DFT results

## InGaZnO4 in a low-density amorphous state at 5.24 g/cm³, O atom (neighbours Ga at 1.86 Å (which has 4 O), Ga at 1.86 Å (4 O), In at 2.17 Å (5 O)), quenched sample no. 3, free of defects, convolved with a 1 eV broadening function, energies calibrated on the observed peak of ZnO
r2SCAN with a full core hole results
remark: such values missed their lab check; a learned potential made the glass
O K-edge XANES onset energy at σ = 0.25 Mb: 532.10 eV
absorption-weighted mean photon energy ⟨E⟩ at the O K edge from 528 to 548 eV: 538.51 eV
energy position of peak 1 of 3 in the O K-edge X-ray absorption near-edge structure: 534.2 eV
hν at the 2nd of 3 O K-edge absorption maxima: 537.0 eV
O K-edge absorption peak energy (3rd of 3 peaks): 541.6 eV

## a-InGaZnO (In:Ga:Zn = 1:1:2), O atom (neighbours Zn at 1.94 Å (which has 4 O), Ga at 1.98 Å (4 O), In at 2.24 Å (5 O), In at 2.32 Å (6 O); 2.32 Å from the defect) at an O vacancy (charge +2; the missing O was bonded to 2 Ga and 1 Zn; nearest metals Ga at 2.1 Å, Zn at 2.4 Å, Zn at 3.1 Å, Ga at 3.2 Å and Zn at 3.5 Å), broadening of 1 eV, energy axis shifted so the ZnO peak matches experiment
LAK with a full core hole on r2SCAN geometries results
remark: such values missed their lab check; a learned potential made the glass
O K-edge XANES onset energy at σ = 0.25 Mb: 531.90 eV
absorption-weighted mean photon energy ⟨E⟩ at the O K edge from 528 to 548 eV: 538.26 eV
energy position of peak 1 of 2 in the O K-edge X-ray absorption near-edge structure: 533.4 eV
hν at the 2nd of 2 O K-edge absorption maxima: 539.2 eV

## a-InGaZnO (In:Ga:Zn = 1:1:4), O atom (neighbours Ga at 1.82 Å (which has 4 O), Zn at 1.92 Å (4 O), In at 2.19 Å (6 O)), quenched sample no. 2, free of defects, convolved with a 1 eV broadening function, energies calibrated on the observed peak of ZnO
LAK with a full core hole on r2SCAN geometries results
remark: such values missed their lab check; a learned potential made the glass
O K-edge XANES onset energy at σ = 0.25 Mb: 531.78 eV
absorption-weighted mean photon energy ⟨E⟩ at the O K edge from 528 to 548 eV: 538.27 eV
energy position of peak 1 of 4 in the O K-edge X-ray absorption near-edge structure: 534.5 eV
hν at the 2nd of 4 O K-edge absorption maxima: 536.3 eV
O K-edge absorption peak energy (3rd of 4 peaks): 538.8 eV
photon energy of the 4th of 4 absorption maxima at the oxygen K edge: 540.9 eV

## a-InGaZnO (In:Ga:Zn = 2:1:1), O atom (neighbours Zn at 1.87 Å (which has 4 O), In at 2.16 Å (6 O), In at 2.25 Å (5 O), In at 2.26 Å (5 O); 2.75 Å from the defect) at an O vacancy (charge +2; the missing O was bonded to 3 In and 1 Zn; nearest metals In at 2.2 Å, In at 2.2 Å, In at 2.4 Å, Zn at 2.9 Å and In at 3.6 Å), broadening of 1 eV, energy axis shifted so the ZnO peak matches experiment
r2SCAN with half a core hole results
remark: such values missed their lab check; a learned potential made the glass; includes a lasting rearrangement of the glass
O K-edge XANES onset energy at σ = 0.25 Mb: 531.36 eV
absorption-weighted mean photon energy ⟨E⟩ at the O K edge from 528 to 548 eV: 538.66 eV
energy position of peak 1 of 4 in the O K-edge X-ray absorption near-edge structure: 533.8 eV
hν at the 2nd of 4 O K-edge absorption maxima: 538.2 eV
O K-edge absorption peak energy (3rd of 4 peaks): 541.3 eV
photon energy of the 4th of 4 absorption maxima at the oxygen K edge: 544.4 eV